{"formula": "Ti6Fe2CoIr3", "sg": "I4mm", "xc": "PBEsol", "net spin moment [μ_B/atom]": 0.06}
{"formula": "gadolinium orthovanadate", "sg": "I41/a", "case": "(001) facet, 5.6 Å thick film", "xc": "PBEsol", "net spin moment [μ_B/atom]": 1.17}
{"formula": "Ba2VO4", "sg": "Fmmm", "xc": "HSE06", "net spin moment [μ_B/atom]": 0.14}
{"formula": "Co2PtNi2Al5", "case": "(101) film, about 8 Å thick (on the ordered crystal's own axes), with Cu for the outermost Al", "xc": "r²SCAN", "net spin moment [μ_B/atom]": 0.17}
{"formula": "BaCaFeN2", "sg": "C2/m", "case": "(010) facet, 9.9 Å thick film", "xc": "r²SCAN", "remark": "not the ground state", "net spin moment [μ_B/atom]": 0.60}
{"formula": "orthorhombic perovskite sodium iron trifluoride", "case": "(100) facet, 5.7 Å thick film", "xc": "r²SCAN", "net spin moment [μ_B/atom]": 0.80}
{"formula": "IrCo4Al5", "sg": "P4/mmm", "case": "(101) facet, 11.2 Å thick film", "xc": "PBEsol", "net spin moment [μ_B/atom]": 0.17}
{"formula": "MnPd4Cu4", "sg": "I4/mmm", "xc": "r²SCAN", "net spin moment [μ_B/atom]": 0.51}
{"formula": "TaWC2", "case": "(11-20)-cut slab, roughly 7 Å in thickness, outermost Ta sites occupied by Ti", "xc": "HISS", "net spin moment [μ_B/atom]": 0.09}
{"formula": "Sr2IrCuO6", "sg": "I4/m", "case": "(100) surface, 10.6 Å film", "xc": "r²SCAN", "remark": "not the ground state; doubtful", "net spin moment [μ_B/atom]": 0.20}
{"formula": "Co2Pt", "sg": "C2/m", "case": "(100) surface, 3.9 Å film", "xc": "PBEsol", "net spin moment [μ_B/atom]": 1.42}
{"formula": "MnCu3N", "sg": "Pm-3m", "xc": "LDA", "net spin moment [μ_B/atom]": 0.76}
{"formula": "FeIr2Rh", "sg": "I-4m2", "xc": "PBEsol", "net spin moment [μ_B/atom]": 0.73}
{"formula": "wolframite-type FeMoO4", "sg": "P2/c", "xc": "optB86b-vdW+SOC", "net spin moment [μ_B/atom]": 0.67}
{"formula": "MnFe3Ni2", "sg": "P4mm", "case": "(110) facet, 8.0 Å thick film", "xc": "PBEsol", "net spin moment [μ_B/atom]": 2.18}
{"formula": "NiGaSn2O6", "sg": "R3", "xc": "HSE06", "net spin moment [μ_B/atom]": 0.16}